Calculated properties

formula & space group & system & theory & remark & calculated band gap [eV] & measured \\
\hline
zinc gallium aluminum sulfide (ZnGaAlS$_{4}$) & I$\bar{4}$ & - & HSE06 & - & 4.0 & - \\
CoPt2Cu & Pmmm & - & HSE06 & - & 0.0 & - \\
V$_{2}$NP & P6$_{3}$/mmc & - & HISS+SOC & - & 0.0 & - \\
γ-InSe & R3m & +3.38% shear strain between [1-100] and [11-20] & r²SCAN+rVV10 & - & 0.8 & unstrained InSe (γ, R3m): band gap 1.25 eV (single crystal, 298 K, PL peak energy, exfoliated multilayer flake about 20 nm thick, photoluminescence) \\
ordered Hf$_{2}$In$_{0.5}$Ga$_{0.5}$C & P$\bar{6}$m2 & - & HSE06 & - & 0.0 & - \\
ordered Mg$_{0.5}$Hg$_{0.5}$S$_{0.75}$Se$_{0.25}$ & R3m & - & HISS & - & 1.5 & - \\
C$_{2}$Br$_{4}$S$_{2}$ & P2$_{1}$/c & on the lattice of C2Cl4S2 & GW (G0W0 from PBEsol) & - & 3.8 & - \\
gadolinium scandium indium nitride (GdSc$_{3}$In$_{2}$N$_{6}$) & P3m1 & - & SOGGA & doubtful: the gap is so narrow that the bands may be crossed or inverted & 0.1 & - \\
potassium strontium iodide (KSrI$_{3}$) & Cmcm & at 2 GPa & sX-LDA & - & 4.1 & - \\
thorium nitride bromide & P4/nmm & -0.5% biaxial strain in the (001) plane & r2SCAN & - & 3.0 & - \\
Sc3In2Al2N7 & R-3m & -1% biaxial strain in the (0001) plane & HSE06 & - & 1.7 & - \\
calcium zinc phosphide (CaZn$_{2}$P$_{2}$) & P$\bar{3}$m1 & +3% biaxial strain in the (0001) plane & PBEsol & - & 0.5 & - \\
seleninyl fluoride & Pca2$_{1}$ & at 4 GPa & evGW@r²SCAN & - & 6.9 & - \\
Ir-Ni compound Ir$_{4}$Ni & R$\bar{3}$m & -3% biaxial strain in the (0001) plane & HSE06 & - & 0.0 & - \\
niobium molybdenum silicide (NbMo$_{4}$Si) & Amm2 & +1% uniaxial strain along [001] & LDA & - & 0.0 & - \\
W$_{3}$TeSe$_{8}$ & R$\bar{3}$m & - & r²SCAN+SOC & - & 0.0 & - \\
LaRh$_{2}$Si$_{2}$N & I4/mmm & +4.5% biaxial strain in the (100) plane & HSE06 & - & 0.0 & - \\
copper chloride (CuCl$_{3}$) & C2/m & - & optB88-vdW & - & 0.3 & - \\
Ir-Pd compound IrPd$_{3}$ & Pm$\bar{3}$m & - & HSE06 & - & 0.0 & - \\
TlHfS2Cl & P21/m & +3% uniaxial strain along [010], other dimensions held & GW (G0W0 from HSE06) & - & 2.8 & - \\
Al$_{3}$PSb$_{2}$ & P3m1 & - & PBEsol & - & 0.3 & - \\
strontium silver rhodium hydride (SrAgRhH$_{6}$) & F$\bar{4}$3m & - & HSE06 & - & 3.7 & - \\
indium(III) telluride & P2$_{1}$/m & - & HSE06 & - & 0.9 & In2Te3 (F-43m): band gap 1.0 eV (298 K) \\
Ag$_{2}$HgGeSSe$_{3}$ & Cm & -0.5% biaxial strain in the (001) plane & HSE06 & - & 0.8 & - \\